DFT results

CsLi3Ti2F12 (P312), start: r²SCAN
functional: derived from DFT (r²SCAN)
Eg (r2SCAN starting point of G0W0): 4.88 eV